## hexagonal Ir2Mg4GeSi [P-6m2]
PBEsol results
density of states within about 0.4 eV of the Fermi level: 0.275 states/eV per atom

## monoclinic Al4GaN5 [Cm], neutral Vac(Ga), 50-site supercell, all Δμ = 0 relative to the elemental phases
LDA results
remark: doubtful: it includes the strain energy of another functional's geometry
defect formation energy: 8.16 eV

## tetragonal PtMg2SrSi [I4mm], Au(Pt), sublattice concentration 1/5
r2SCAN results
lattice constant a: 4.458 Å
lattice constant c: 11.23 Å
mean distance from the doped site to its nearest neighbour: 2.472 Å
change in volume per atom: 0.753 %

## Sr4ZnHg3O8 [R-3m]
LDA results
hole mass (harmonic mean over directions): 1.223 m_e

## monoclinic CdZn3Si4As8 [C2]
r2SCAN results
energy of formation: -0.25 eV per atom

## InCoTiS3 [P21/m], Pt substituting for Ti, 1 in 6
PBEsol results
lattice constant a: 8.090 Å
lattice constant b: 3.454 Å
lattice constant c: 8.604 Å
mean distance from the doped site to its 8 nearest neighbours: 2.532 Å
change in volume per atom: 0.118 %

## rhombohedral Ti4HfC2N3 [R3m], neutral Vac(Ti) (site 4 of 4), simulation box of 40 atoms
r2SCAN results
mean outward shift of the defect site's first shell of neighbours: 0.084 Å
largest shift of a host atom: 0.105 Å

## (11-20) rhombohedral AlGaIrCa surface [R3m], film thickness 17.1 Å
r2SCAN results
calculated band gap: 0.00 eV

## (100) tetragonal CrLi2NaO4 surface [I-42m], film thickness 7.5 Å
HSE06 results
remark: doubtful: it includes the strain energy of another functional's geometry
surface energy: 0.73 J/m²

## (10-10) rhombohedral AuV6 surface [R-3], film thickness 12.9 Å
PBEsol results
surface energy: 2.54 J/m²

## tetragonal VMgO2 [I4_1/amd], Ca(Mg), sublattice concentration 1/8
PBEsol+DMFT results
largest lasting moment of a d shell in the paramagnet: 2.896 μB
largest instantaneous moment of a d shell: 2.978 μB

## trigonal AlWV [P3m1]
r2SCAN results
lattice constant a: 4.355 Å
lattice constant c: 2.683 Å
density: 9.866 g/cm³
mean distance to the nearest neighbour: 2.638 Å
shortest distance between two atoms: 2.616 Å